First-principles data

Formula  Space group  Method  Result
BaLaPdSe₃  Cmcm  r²SCAN+rVV10  barium 5d density of states at the Fermi energy per eV per barium atom 0.12; lanthanum 5d density of states at the Fermi energy per eV per lanthanum atom 0.23; lanthanum 4f density of states at the Fermi energy per eV per lanthanum atom 0.11; palladium 4d density of states at the Fermi energy per eV per palladium atom 1.68; selenium 4p density of states at the Fermi energy per eV per selenium atom 0.71
Tl₂PdCl₆  Fm3̄m  r²SCAN+rVV10  theoretical min. direct gap (incl. SOC) 0.99 eV
TlCeW₂O₈  C2/c  r²SCAN+U  minimum W–O interatomic distance 1.79 angstrom; minimum Ce–O interatomic distance 2.40 angstrom; minimum Tl–O interatomic distance 2.87 angstrom
SrCa₁₄Y  Amm2  r2SCAN  average Bader volume of Sr 31.7 Å^3; average Bader volume of Ca 36.9 Å^3; average Bader volume of Y 108.8 Å^3